First-principles data

With r2SCAN, we obtain for Nb1 Ru1 Zn4 in F-43m, No. 216 an absorption cross section per unit volume of a small sphere in water from 400 to 700 nm of 9.2 μm²/μm³ and an absorption cross section per unit volume of a small sphere in water from 700 to 1350 nm of 3.3 μm²/μm³. With r2SCAN, we obtain for In2 Mg1 Zr1 in Cmmm, No. 65 an absorption cross section per unit volume of a small sphere in water from 400 to 700 nm of 13 μm²/μm³ and an absorption cross section per unit volume of a small sphere in water from 700 to 1350 nm of 5.1 μm²/μm³. Calculations on BaLaNi2P2 in P-3m1 with r2SCAN yield an absorption cross section per unit volume of a small sphere in water from 400 to 700 nm of 22 μm²/μm³ and an absorption cross section per unit volume of a small sphere in water from 700 to 1350 nm of 8.5 μm²/μm³. Calculations on SrAu3 in Pnma with r2SCAN yield an absorption cross section per unit volume of a small sphere in water from 400 to 700 nm of 26 μm²/μm³ and an absorption cross section per unit volume of a small sphere in water from 700 to 1350 nm of 6.9 μm²/μm³. Calculations on Ag3 Pd1 Zn4 in Pmna, No. 53 with r2SCAN yield an absorption cross section per unit volume of a small sphere in water from 400 to 700 nm of 19 μm²/μm³ and an absorption cross section per unit volume of a small sphere in water from 700 to 1350 nm of 2.2 μm²/μm³. With r2SCAN, we obtain for YPdSn3 in I4mm an absorption cross section per unit volume of a small sphere in water from 400 to 700 nm of 11 μm²/μm³ and an absorption cross section per unit volume of a small sphere in water from 700 to 1350 nm of 3.5 μm²/μm³. With r2SCAN, we obtain for LaScPd4 in Cmcm an absorption cross section per unit volume of a small sphere in water from 400 to 700 nm of 12 μm²/μm³ and an absorption cross section per unit volume of a small sphere in water from 700 to 1350 nm of 5.2 μm²/μm³. Calculations on N1 Nb1 in P-62m, No. 189 with r2SCAN yield an absorption cross section per unit volume of a small sphere in water from 400 to 700 nm of 9.5 μm²/μm³ and an absorption cross section per unit volume of a small sphere in water from 700 to 1350 nm of 4.7 μm²/μm³. Calculations on Cu1 Ir2 Zn3 in Cmmm, No. 65 with r2SCAN yield an absorption cross section per unit volume of a small sphere in water from 400 to 700 nm of 17 μm²/μm³ and an absorption cross section per unit volume of a small sphere in water from 700 to 1350 nm of 4.8 μm²/μm³. Calculations on Pd3 Sr3 Zn1 in Cmcm, No. 63 with r2SCAN yield an absorption cross section per unit volume of a small sphere in water from 400 to 700 nm of 31 μm²/μm³ and an absorption cross section per unit volume of a small sphere in water from 700 to 1350 nm of 8.0 μm²/μm³. Calculations on C1 Nb1 in P6<sub>3</sub>/mmc, No. 194 with r2SCAN yield an absorption cross section per unit volume of a small sphere in water from 400 to 700 nm of 15 μm²/μm³ and an absorption cross section per unit volume of a small sphere in water from 700 to 1350 nm of 3.8 μm²/μm³. With r2SCAN, we obtain for Cu1 Ni1 Sc1 Y1 in F-43m, No. 216 an absorption cross section per unit volume of a small sphere in water from 400 to 700 nm of 26 μm²/μm³ and an absorption cross section per unit volume of a small sphere in water from 700 to 1350 nm of 10 μm²/μm³. Calculations on Al2 Ir2 Mn1 Ni2 Ti1 in P-4m2, No. 115 with r2SCAN yield an absorption cross section per unit volume of a small sphere in water from 400 to 700 nm of 12 μm²/μm³ and an absorption cross section per unit volume of a small sphere in water from 700 to 1350 nm of 4.1 μm²/μm³. With r2SCAN, we obtain for Au5 Bi4 Pd1 in I4, No. 79 an absorption cross section per unit volume of a small sphere in water from 400 to 700 nm of 14 μm²/μm³ and an absorption cross section per unit volume of a small sphere in water from 700 to 1350 nm of 2.8 μm²/μm³. Calculations on Rh1 Te6 Ti3 in R-3, No. 148 with r2SCAN yield an absorption cross section per unit volume of a small sphere in water from 400 to 700 nm of 16 μm²/μm³ and an absorption cross section per unit volume of a small sphere in water from 700 to 1350 nm of 7.1 μm²/μm³. Calculations on Cu2 Ga1 Os1 Sc4 in R-3m, No. 166 with r2SCAN yield an absorption cross section per unit volume of a small sphere in water from 400 to 700 nm of 15 μm²/μm³ and an absorption cross section per unit volume of a small sphere in water from 700 to 1350 nm of 9.9 μm²/μm³. Calculations on CaBi in P4/mmm with r2SCAN+rVV10 yield an absorption cross section per unit volume of a small sphere in water from 400 to 700 nm of 33 μm²/μm³ and an absorption cross section per unit volume of a small sphere in water from 700 to 1350 nm of 1.1 μm²/μm³. Calculations on Ni2 P4 Sr1 in Fddd, No. 70 with r2SCAN yield an absorption cross section per unit volume of a small sphere in water from 400 to 700 nm of 14 μm²/μm³ and an absorption cross section per unit volume of a small sphere in water from 700 to 1350 nm of 7.9 μm²/μm³. With r2SCAN, we obtain for Au3 Pd4 Y2 in C2/m, No. 12 an absorption cross section per unit volume of a small sphere in water from 400 to 700 nm of 17 μm²/μm³ and an absorption cross section per unit volume of a small sphere in water from 700 to 1350 nm of 6.3 μm²/μm³. Calculations on B6 Nb3 W2 in Cmmm, No. 65 with r2SCAN yield an absorption cross section per unit volume of a small sphere in water from 400 to 700 nm of 16 μm²/μm³ and an absorption cross section per unit volume of a small sphere in water from 700 to 1350 nm of 4.1 μm²/μm³. Calculations on Ag1 Cd2 Mg1 in Pmmn, No. 59 with r2SCAN yield an absorption cross section per unit volume of a small sphere in water from 400 to 700 nm of 8.1 μm²/μm³ and an absorption cross section per unit volume of a small sphere in water from 700 to 1350 nm of 4.0 μm²/μm³. Calculations on ScAg6Al6 in Immm with r2SCAN yield an absorption cross section per unit volume of a small sphere in water from 400 to 700 nm of 12 μm²/μm³ and an absorption cross section per unit volume of a small sphere in water from 700 to 1350 nm of 3.9 μm²/μm³. Calculations on Ba1 Ca2 Zn2 in Cmmm, No. 65 with r2SCAN yield an absorption cross section per unit volume of a small sphere in water from 400 to 700 nm of 48 μm²/μm³ and an absorption cross section per unit volume of a small sphere in water from 700 to 1350 nm of 6.7 μm²/μm³. Calculations on YOsPO in P4/nmm with r2SCAN yield an absorption cross section per unit volume of a small sphere in water from 400 to 700 nm of 13 μm²/μm³ and an absorption cross section per unit volume of a small sphere in water from 700 to 1350 nm of 5.3 μm²/μm³. With r2SCAN, we obtain for Ag6 Mg5 Pd1 in Immm, No. 71 an absorption cross section per unit volume of a small sphere in water from 400 to 700 nm of 19 μm²/μm³ and an absorption cross section per unit volume of a small sphere in water from 700 to 1350 nm of 1.4 μm²/μm³. Calculations on Al5 Ru1 in I4/mcm, No. 140 with r2SCAN yield an absorption cross section per unit volume of a small sphere in water from 400 to 700 nm of 11 μm²/μm³ and an absorption cross section per unit volume of a small sphere in water from 700 to 1350 nm of 6.0 μm²/μm³. With r2SCAN, we obtain for Y6RuZn5 in Cmmm an absorption cross section per unit volume of a small sphere in water from 400 to 700 nm of 17 μm²/μm³ and an absorption cross section per unit volume of a small sphere in water from 700 to 1350 nm of 8.0 μm²/μm³. With r2SCAN, we obtain for PtAlTeO6 in P42nm an absorption cross section per unit volume of a small sphere in water from 400 to 700 nm of 7.3 μm²/μm³ and an absorption cross section per unit volume of a small sphere in water from 700 to 1350 nm of 17 μm²/μm³. With r2SCAN+rVV10, we obtain for Ir1 Pt2 S6 in C2/m, No. 12 an absorption cross section per unit volume of a small sphere in water from 400 to 700 nm of 9.5 μm²/μm³ and an absorption cross section per unit volume of a small sphere in water from 700 to 1350 nm of 4.7 μm²/μm³. Calculations on Ba3 Ga4 Pd4 in I-43m, No. 217 with r2SCAN yield an absorption cross section per unit volume of a small sphere in water from 400 to 700 nm of 25 μm²/μm³ and an absorption cross section per unit volume of a small sphere in water from 700 to 1350 nm of 6.6 μm²/μm³. With r2SCAN, we obtain for Cu1 Ga1 Ti2 in P4/mmm, No. 123 an absorption cross section per unit volume of a small sphere in water from 400 to 700 nm of 15 μm²/μm³ and an absorption cross section per unit volume of a small sphere in water from 700 to 1350 nm of 5.5 μm²/μm³. With r2SCAN, we obtain for Ca4 N2 Sn3 Sr3 in Cmmm, No. 65 an absorption cross section per unit volume of a small sphere in water from 400 to 700 nm of 13 μm²/μm³ and an absorption cross section per unit volume of a small sphere in water from 700 to 1350 nm of 4.5 μm²/μm³.